Calculated properties

CoNiSi2 (100) (space group P2_1, #4), 8.8 Å film | PBE | work function 5.0 eV